With PBEsol ΔSCF on r²SCAN+rVV10 geometries, we obtain for a C atom (bonded to 3 C and Ru; one of 2 alike) of intact adsorbed tricarbonyl(2,3-dimethylbutadiene)ruthenium on clean Ru(0001) surface (adsorption density 0.99 nm⁻²) (remark: its lab check passed, but had no case like this; at best metastable, as a reacted form is lower; a charge-transfer final state, so the main line may lie higher) a C 1s core-level binding energy relative to EF (calibrated against one experimental peak) of 284.92 eV. Calculations on the gas-phase reaction CuCp2 + H2O → CuCp(OH) + CpH with r²SCAN-D4//PBE0-D3(BJ) (remark: not checked against measurements; the saddle lies below the separated products; the barrier from the reactants' complex may be much higher) yield a ΔH^‡ at 298 K for one step, referenced to isolated reactants of 27.6 kJ mol⁻¹. Calculations on Cl at the Σ5 (001) twist grain boundary in fcc Cu (substituting for Cu, 3.13 solute atoms per nm²) with r2SCAN (remark: the solute changed the boundary's structure) yield a nearest-neighbor Cl-Cu distance (shortest) of 2.31 angstrom, a net atomic charge of the Cl solute from Bader analysis of -0.61 e and a grain boundary expansion relative to the clean boundary, measured along the boundary normal of 0.15 angstrom. Calculations on a neutral Al atom interacting with a neutral Ag atom in vacuum (stationary Al atom bombarded by Ag at the stated lab energy, classical treatment, repulsive wall only, lowest state found) with scalar-relativistic r²SCAN (remark: not checked against measurements) yield a nuclear stopping cross section per target atom at a projectile energy of 500 eV of 584 eV Å², a nuclear stopping cross section per target atom at a projectile energy of 1499 eV of 1080 eV Å², a nuclear stopping cross section per target atom at a projectile energy of 4998 eV of 1790 eV Å² and a nuclear stopping cross section per target atom at a projectile energy of 14994 eV of 2570 eV Å². Calculations on tricarbonyl(trimethylenemethane)ruthenium adsorbed on α-cristobalite SiO2(101) (Si-H coverage 4.9 nm⁻²) (1.63 nm² periodic slab, gas held at 10 Pa) with transition-state theory on r²SCAN+rVV10 (remark: not checked against measurements) yield a lg θeq for molecular adsorption at 250 °C, with no reactions considered of -9.7. With optB88-vdW on rev-vdW-DF2 geometries, we obtain for an ordered monolayer of the phosphonic acid C10H6F17O3P (R-PO(OH)2 → RPO3H* + ½ H2, R = 1H,1H,2H,2H-perfluorodecyl) on bare Mo(110) surface (grafting density 2.38 molecules/nm², 1 per simulation cell) (remark: not checked against measurements) a ΔE_rxn per molecule (vs uncoated surface + gas, negative if favourable) of -3.81 eV. With HSE06, we obtain for a phosphorus-on-fluorine substitution (P_F) in rutile MgF2 (remark: the host's gap may be too narrow) an E(+1/0) - E_VBM of 5.16 eV, an E_CBM - E(+1/0) of 4.31 eV, an E(0/-1) - E_VBM of 6.67 eV, an E_CBM - E(0/-1) of 2.80 eV, an E(-1/-2) - E_VBM of 7.77 eV and an E_CBM - E(-1/-2) of 1.70 eV. With r²SCAN on r²SCAN+rVV10 geometries, we obtain for a surface O atom (bonded to 3 Al, and to Zn of the adsorbate; 0.1 Å below the adsorbate-free surface's top heavy atom; one of 2 alike) beside reacted ZnMe2 (split into CH3Zn (on O) and CH3 (on Al)) on bare alpha-Al2O3 (0001) (adsorption density 0.73 nm⁻²) (remark: other products may be lower) a ground-state QTAIM charge of O of -1.60 e and a Bader charge of O with the core hole (hole charge included) of -0.94 e. Calculations on N_i diffusion in 3C-SiC (F-43m) (path: the lowest for long-range travel, charge +1) with HSE06 (remark: a change of spin could lower the barrier; not checked against measurements) yield a lowest principal value of the migration dipole tensor, P_saddle − ⟨P_ground⟩ with the ground state averaged over its orientations (positive when it dilates the lattice) of -11.9 eV, an intermediate principal value of the saddle-point elastic dipole tensor relative to the orientation-averaged ground state (positive = expansive) of -3.9 eV and a max. principal value of the migration dipole tensor, transition state minus orientational average of the ground state (> 0 for expansion) of 9.1 eV. With scalar-relativistic LDA, we obtain for a neutral Cl atom interacting with a neutral Ti atom in vacuum (lowest-energy state found, zero impact parameter, as a function of c.m. collision energy) (remark: not checked against measurements) an internuclear separation at closest approach for E = 1000 eV of 0.4645 angstrom and an internuclear separation at closest approach for E = 3000 eV of 0.304 angstrom. With RPBE//r²SCAN+rVV10, we obtain for the removal of one surface atom as Ni(g) on bare Ni(111) following sulfur adsorption, 14.4 × 10¹⁴ cm⁻² S added (periodic surface cell, 0.62 nm² in area) (remark: not checked against measurements; a rebuilt layer, which a real surface needn't reach; an upper bound; its electronic state is in doubt) a removal energy at the easiest site found, with any ligands taken from the surface of 4.00 eV. With ωB97M-V without VV10//ωB97X-D3(BJ), we obtain for gaseous MoSF (name: fluorosulfidomolybdenum) (remark: not checked against measurements) an α_iso (static, electronic) of 9.61 Å³. Calculations on tetragonal SnP (DFT-r2SCAN optimised crystal structure) with r²SCAN + Boltzmann transport with a constant mean free path (remark: this method missed its lab check; so anisotropic that a polycrystal's value can lie far from the mean) yield a normal Hall coefficient at 295 K (low field along a, negative for n-type conduction) of -2.99 ×10⁻¹⁰ m³/C, a weak-field ordinary Hall constant at 295 K for a c-axis field (positive if hole-like) of -2.79 ×10⁻¹⁰ m³/C and a directional mean of the ordinary Hall coefficient for ωcτ ≪ 1 at 295 K (RH < 0 for electrons) of -2.92 ×10⁻¹⁰ m³/C. Calculations on Si2Cl6(ads) → SiCl2SiCl3(ads) + Cl(ads) on Ni-terminated δ-Ni2Si(100) (axes b < a < c) with harmonic transition-state theory on RPBE//rev-vdW-DF2 (remark: the saddle is mainly another motion than the bond's breaking; the reactant is unbound in this method, so this means little) yield a base-10 logarithm of the forward reaction rate constant in s⁻¹ at 200 °C of 7.6, a base-10 logarithm of the forward reaction rate constant in s⁻¹ at 300 °C of 8.4 and a base-10 logarithm of the forward reaction rate constant in s⁻¹ at 400 °C of 9.0. With r²SCAN+rVV10, we obtain for Zr-doped layered hexagonal Al0.75Sc0.25N with charge-compensating cation vacancies (Zr on 12.5%, vacancies on 4.17% of cation sites), layers held flat (zero stress, one Al28Sc12Zr6N48 special quasirandom structure (SQS)) an Al effective coordination number of 4.3, an average bond length lav of Al of 1.964 angstrom, a Zr effective coordination number of 4.7, an average bond length lav of Zr of 2.103 angstrom, a Sc effective coordination number of 4.7 and an average bond length lav of Sc of 2.113 angstrom. With r²SCAN+rVV10, we obtain for ZrO2 in the polar orthorhombic Pca2_1 structure with La replacing 3.12% and Ga replacing 3.12% of the cations, charge-balanced by vacancies on 1.56% of the O sites (stress-free, one SQS (Zr30LaGaO63), homogeneous switching, polar layers become spacers and spacers become polar) (remark: this method missed its lab check; real films switch at far lower fields) an intrinsic switching field from the maximum slope of the energy path, forward of 9.6 MV/cm and a backward intrinsic coercive field (maximum-slope estimate from the switching path) of 6.2 MV/cm.